Simulation summary

crystal  symmetry  case  theory  theoretical E_gap [eV]
K₂CuBrCl₆  No. 139  -  DD-RSH-CAM  1.52
Nb₂Te₃ (100)  No. 12  12.4 Å thick  DFT (PBEsol)  0.00